Computed values

splitting of CH3NH* into co-products CH3* and NH* on the (0001) face of cobalt by r2SCAN+rVV10//rev-vdW-DF2 (remark: the same calculation in rev-vdW-DF2 missed its lab check) → barrier height from the adsorbed reactant to the transition state 1.26 eV
the reaction TiNF* → TiF* + N* on N/Ti-terminated TiN(100) by harmonic transition-state theory on r2SCAN+rVV10//rev-vdW-DF2 (remark: the same calculation in rev-vdW-DF2 missed its lab check on barriers) → log10 of the forward rate constant in s⁻¹ at 200 °C -20.4, log10 of the forward rate constant in s⁻¹ at 300 °C -14.6, log10 of the forward rate constant in s⁻¹ at 400 °C -10.6, log10 of the backward rate constant in site⁻¹ s⁻¹ at 300 °C and unit coverages 12.9